The Al_{Zr} defect in monoclinic ZrO2 (space group P2_1/c) (charge +1, spin 1, about C1 symmetry, nucleus: Zr with 7 O at 2.03 to 2.28 Å, 2.28 Å from the atom with the most spin) was studied in r²SCAN on HSE06 geometries (remark: a lower, rearranged state exists; the isotropic part is numerically unsure by about 3 MHz; the isotropic part lacks core polarization; in a test radical the isotropic part was over 25% off the all-electron value), where its a_iso(⁹¹Zr) equals 8.74 MHz.